DFT results

formula, case, method, remark, "theoretical intrinsic coercivity from the steepest slope of the polarization-reversal path, forward [MV/cm]", "backward-switching intrinsic Ec, from the steepest gradient of the energy–polarization path [MV/cm]"
Pca2₁ ZrO2 with 6.25% Ge on the cation sites, "(001) film at -2% biaxial strain, one quasi-random Zr30Ge2O64 cell, uniform polarization reversal with the polar and spacer layers swapping roles", r²SCAN, the same calculation in r2SCAN+rVV10 missed its lab check; real films switch at far lower fields, 6.5, 6.5
polar Pca2₁ HfO2 containing Sr on 3.12% of cation sites together with compensating O-site vacancies on 1.56% of O sites, "(001) film at -1% biaxial strain, one quasi-random Hf31SrO63 cell, uniform polarization reversal through the tetragonal structure", r²SCAN, the same calculation in r2SCAN+rVV10 missed its lab check; the tetragonal structure is distorted; real films switch at far lower fields, 17.7, 11.6